Simulation summary

LDA gives PtHgIn in R3m (remark: doubtful: it includes the strain energy of another functional's geometry) an E_rel (reference: P3m1 ordering, 67% unlike pairs) of -11.14 meV atom⁻¹.